OFR2 run on Ru2PdNi3GeSi2 (Amm2) finished: density of electronic states g(E) within roughly 0.4 eV on either side of the Fermi level = 0.589 states/eV per atom, ΔH_mix relative to Pd3Ni3GeSi2 (P-62m) and Ru3Ni3GeSi2 (P-62m) = 23.00 meV atom⁻¹
DFT (r2SCAN) run on Mn2FeSn (Cmcm) finished: density of electronic states g(E) within roughly 0.4 eV on either side of the Fermi level = 0.775 states/eV per atom, spin polarisation near the Fermi level = -16.70 %, maximum local spin moment = 2.937 μB
DFT-PBEsol run on Ta3PbS6 (P63/mcm), neutral Ta vacancy (site 2 of 2), 40-atom cell finished: density of electronic states g(E) within roughly 0.4 eV on either side of the Fermi level = 0.340 states/eV per atom
r2SCAN+SOC run on Hf6C3N2O (P-1) finished: density of electronic states g(E) within roughly 0.4 eV on either side of the Fermi level = 0.222 states/eV per atom
optPBE-vdW run on RuB2 (Pmmn), O substituting for B, 1 in 16 finished: density of electronic states g(E) within roughly 0.4 eV on either side of the Fermi level = 0.257 states/eV per atom
r2SCAN+rVV10 run on CaRuCoSi2 (I-4m2), Ni_{Co} center, site fraction 1/5 finished: density of electronic states g(E) within roughly 0.4 eV on either side of the Fermi level = 0.450 states/eV per atom
DFT (r2SCAN) run on Ag20FeCu11 (I4mm) finished: density of electronic states g(E) within roughly 0.4 eV on either side of the Fermi level = 0.328 states/eV per atom, spin polarisation near the Fermi level = -15.85 %, maximum local spin moment = 3.151 μB
HSEsol run on LaPd4Zn7Ga (P1), middle dopant–dopant configuration finished: density of electronic states g(E) within roughly 0.4 eV on either side of the Fermi level = 0.363 states/eV per atom
DFT (r2SCAN) run on Sr2CaLaIr (P4/mmm), Mn_{Ir} center, site fraction 1/6 finished: density of electronic states g(E) within roughly 0.4 eV on either side of the Fermi level = 0.782 states/eV per atom, spin polarisation near the Fermi level = -3.27 %, total spin magnetic moment of the cell = 3.762 μB, maximum local spin moment = 3.920 μB
hybrid DFT (HSE06) run on Ta2Nb4As3P3 (P1), Hf_{Nb} center (site 3 of 4), site fraction 1/16 finished: density of electronic states g(E) within roughly 0.4 eV on either side of the Fermi level = 0.184 states/eV per atom
DFT (r2SCAN) run on La8GeSe7 (I4/mmm), Ge_{Se}⁰ center (site 1 of 3), 32-atom supercell finished: density of electronic states g(E) within roughly 0.4 eV on either side of the Fermi level = 0.482 states/eV per atom
hybrid DFT (HSE06) run on osbornite (TiN), Cr_{Ti} center, site fraction 1/16 finished: density of electronic states g(E) within roughly 0.4 eV on either side of the Fermi level = 0.281 states/eV per atom, spin polarisation near the Fermi level = -2.54 %, maximum local spin moment = 2.486 μB
hybrid DFT (HSE06) run on In3Se4 (P-43m), S substituting for Se, 1 in 16 finished: density of electronic states g(E) within roughly 0.4 eV on either side of the Fermi level = 0.293 states/eV per atom
DFT (r2SCAN) run on LaInO (P4/nmm) finished: density of electronic states g(E) within roughly 0.4 eV on either side of the Fermi level = 0.419 states/eV per atom
mBEEF run on Hf5TiN6 (P2/m), Ti_{Hf}⁰ center (site 3 of 3), 24-atom supercell finished: density of electronic states g(E) within roughly 0.4 eV on either side of the Fermi level = 0.345 states/eV per atom
hybrid DFT (HSE06) run on Ba2Pd4SbBi3 (C222), Cd_{Pd} center (site 2 of 3), site fraction 1/12 finished: density of electronic states g(E) within roughly 0.4 eV on either side of the Fermi level = 0.401 states/eV per atom
DFT (r2SCAN) run on BaAu8Zn4 (C2/m) finished: density of electronic states g(E) within roughly 0.4 eV on either side of the Fermi level = 0.281 states/eV per atom
r2SCAN+SOC run on Ca3YAl8 (P3m1), Si substituting for Al (site 3 of 4), 1 in 24 finished: density of electronic states g(E) within roughly 0.4 eV on either side of the Fermi level = 0.482 states/eV per atom
SOGGA run on Zr5SnSb2 (C2/c), V_{Zr}⁰ center (site 1 of 3), 32-atom supercell finished: density of electronic states g(E) within roughly 0.4 eV on either side of the Fermi level = 0.793 states/eV per atom
AM05 run on V12AuGa3 (Pmmm) finished: density of electronic states g(E) within roughly 0.4 eV on either side of the Fermi level = 1.387 states/eV per atom
TM run on Hf3S3Se2Te (P3m1) (remark: doubtful) finished: density of electronic states g(E) within roughly 0.4 eV on either side of the Fermi level = 0.178 states/eV per atom
TASK run on rock-salt ScS finished: density of electronic states g(E) within roughly 0.4 eV on either side of the Fermi level = 0.528 states/eV per atom
DFT (LDA) run on Au4Ag4Sn (I4/mmm) finished: density of electronic states g(E) within roughly 0.4 eV on either side of the Fermi level = 0.288 states/eV per atom
optPBE-vdW run on Hf4Pd2Ag3Au3 (I4mm) finished: density of electronic states g(E) within roughly 0.4 eV on either side of the Fermi level = 0.407 states/eV per atom, ΔH_mix relative to Hf2PdAu3 (P4mm) and Hf2PdAg3 (P4mm) = -3.819 meV atom⁻¹
DFT (r2SCAN) run on AuInSn (Cm) finished: density of electronic states g(E) within roughly 0.4 eV on either side of the Fermi level = 0.354 states/eV per atom
hybrid DFT (HSE06) run on SrAgVTe3 (P21/m), neutral vanadium on the tellurium site (next to 1 Ag and 2 V), 24-atom supercell finished: density of electronic states g(E) within roughly 0.4 eV on either side of the Fermi level = 0.033 states/eV per atom, spin polarisation near the Fermi level = 79.64 %, total spin magnetic moment of the cell = 13 μB, maximum local spin moment = 2.794 μB
mTASK run on Y2Ir4Ge3Si (P-4m2), V_{Y}⁰ center, 40-atom supercell finished: density of electronic states g(E) within roughly 0.4 eV on either side of the Fermi level = 0.428 states/eV per atom
DFT (r2SCAN) run on FeCoAl2 (P4/mmm), Sn_{Al} center, site fraction 1/16 finished: density of electronic states g(E) within roughly 0.4 eV on either side of the Fermi level = 0.632 states/eV per atom, spin polarisation near the Fermi level = -32.02 %, total spin magnetic moment of the cell = 1.943 μB, maximum local spin moment = 1.209 μB
DFT-PBEsol run on Zr5Se7O (R3m) finished: density of electronic states g(E) within roughly 0.4 eV on either side of the Fermi level = 0.319 states/eV per atom, ΔH_mix relative to Zr5O8 (R-3m) and Zr5Se8 (R-3m) = 4.862 meV atom⁻¹
DFT-PBEsol run on MgLa3Pt2AuIn2 (Amm2), Ag_{In} center, site fraction 1/8 finished: density of electronic states g(E) within roughly 0.4 eV on either side of the Fermi level = 0.637 states/eV per atom
hybrid DFT (HSE06) run on RuAl6 (Cmcm) finished: density of electronic states g(E) within roughly 0.4 eV on either side of the Fermi level = 0.222 states/eV per atom
DFT-PBEsol run on YSc2GaN (P4/mmm), neutral Y-on-Sc antisite, 30-atom cell finished: density of electronic states g(E) within roughly 0.4 eV on either side of the Fermi level = 0.431 states/eV per atom